Computed values

At the r2SCAN+rVV10 level, rock salt Zn0.67Mg0.33O with Be on 4.17% of the cation sites (stress-free, one quasi-random Zn30Mg16Be2O48 cell) shows an effective coordination number of O of 5.3 and a mean bond length of O of 2.056 Å.
According to r2SCAN+rVV10, polar orthorhombic (Pca21) Hf0.5Zr0.5O2 with Sr on 3.12% of the cation sites and compensating vacancies on 1.56% of the O sites (clamped to the polar phase's (111) plane at +1% biaxial strain, in its own lowest orientation, one quasi-random Zr16Hf15SrO63 cell) has an effective coordination number of O of 3.3 and a mean bond length of O of 2.142 Å.
According to r2SCAN+rVV10, zinc blende AlN with Zn on 4.17% of the cation sites and O on 4.17% of the anion sites (stress-free, one quasi-random Al46Zn2N46O2 cell) has an effective coordination number of O of 3.4 and a mean bond length of O of 1.897 Å.